[revTPSS] TaTi2VSi4 (Pmm2) (remark: doubtful: it includes the strain energy of another functional's geometry): formation energy per atom = -0.5 eV/atom
[PBE] CuFe7C2 (P4/mmm), -1.5% biaxial strain in the (001) plane, other dimensions held (remark: doubtful: it includes the strain energy of another functional's geometry): strain energy per atom = 53.87 meV atom⁻¹
[r2SCAN] KAgPdBr4 (Pmmm) (remark: doubtful: it includes the strain energy of another functional's geometry): formation energy per atom = -0.9 eV/atom
[WC] GaPb (P63/mmc): DOS within ~0.2 eV of EF = 0.400 states/eV per atom, Fermi velocity averaged over the Fermi surface = 10.16 10⁵ m/s
[PBEsol] PbZnSe2 (R3m), at 3 GPa: dilatation ΔV/V = -6.674 %
[PBE+D3(BJ)] WMo3S8 (Imm2), +1% biaxial strain in the (010) plane: theoretical VBM–CBM gap = 0.8 eV
[PBE+D3(BJ)] WSSe (P-6m2): formation energy per atom = -0.8 eV/atom
[PBEsol] ScHfCu2 (P4/mmm), -0.5% uniaxial strain along [100] (remark: without LO-TO splitting): highest-frequency Γ mode without LO–TO splitting = 220 cm-1
[revPBE] MgSiNSb (P3m1): formation energy per atom = -0.3 eV/atom
[LAK] Zr (Fm-3m): bulk modulus = 85 GPa [experiment: Zr (hcp, P63/mmc): bulk modulus = 94.9 GPa]
[r2SCAN] In2Al4NP5 (Cm), +1.5% uniaxial strain along [100]: distance from indium to the furthest atom in its first coordination sphere = 2.547 Å, mean ε_trans = -0.398 %
[SevenNet-l3i5 (machine-learned potential)] In2GaAlO6 (R3): elastic stiffness coefficient c44 = 70.19 GPa, ν_VRH = 0.313, speed of sound (longitudinal, polycrystalline) = 6.730 km/s, polycrystalline transverse sound velocity = 3.514 km/s, θD^el = 522.9 K